First-principles data

At the r²SCAN+rVV10 level, the band of the scissor of SiH2 bonded to two Si (mixed with the scissor of SiH2 bonded to Si; one mode per cell) at the reacting site after the step Si2H6(g) → Si2H5* + H* (at the two atoms of one dimer (bare Si and bare Si)) on clean Si(001)-(2×1) surface (2.4 nm² supercell) (remark: the product may have lower forms) shows a wave number (harmonic) of 912 cm-1 and a harmonic vibrational frequency upon H-to-D isotopic substitution of 663 cm-1.
According to r²SCAN+rVV10, the band of the symmetric C-H stretch of CH3 bonded to Si (2 modes per cell) at the reacting site after the step O-H* + SiMe3(NMe2) → O-SiMe2(NMe2)* + CH4 on amorphous SiO2 with a surface OH density of 4.1 nm⁻² (1.5 nm² supercell) (remark: such values missed their lab check in r2SCAN+rVV10; one small patch, and a learned potential made the glass; noisy force constants; the product may have lower forms) has an ω_harm (intensity-weighted mean) of 3020 cm-1, a band position with Morse anharmonic correction of 2892 cm-1 and a harmonic vibrational frequency upon H-to-D isotopic substitution of 2171 cm-1.